Calculated properties

According to r²SCAN, IrKSeS (P-3m1, trigonal) has a heat of formation of -0.81 eV atom⁻¹.
At the r²SCAN level, barium aluminum tantalate (R-3m, rhombohedral) shows a heat of formation of -3.27 eV atom⁻¹.
According to GGA-PBEsol, vanadium(II) sulfide (Pmmn, orthorhombic) has a heat of formation of -0.81 eV atom⁻¹. Experiment gives VS (phase not stated) a formation enthalpy of -188 kJ/mol (298 K).
At the r²SCAN level, BeBaTe2 (I-42d, tetragonal) shows a heat of formation of -1.15 eV atom⁻¹.
According to r²SCAN, CoFeSb (I4/m, tetragonal) has a heat of formation of 0.16 eV atom⁻¹.
According to r²SCAN, GaAl3O6 (P21) has a heat of formation of -2.90 eV atom⁻¹.
According to r2SCAN+rVV10, CdBaS2 (Pnma, orthorhombic) has a heat of formation of -1.63 eV atom⁻¹.
At the HSE06 level, Ba2ZnWO6 (Fm-3m) shows a heat of formation of -2.50 eV atom⁻¹.
According to HSE06, Ca6GeO8 (Fm-3m, cubic) has a heat of formation of -2.77 eV atom⁻¹.
According to r2SCAN+rVV10, NiAsSe (Pmn21, orthorhombic) has a heat of formation of -0.34 eV atom⁻¹.
At the r²SCAN level, Zr2LiN3 (C2/c, monoclinic) shows a heat of formation of -1.69 eV atom⁻¹.
According to GGA-PBEsol, WGaK3N4 (Pnna, orthorhombic) has a heat of formation of -0.40 eV atom⁻¹.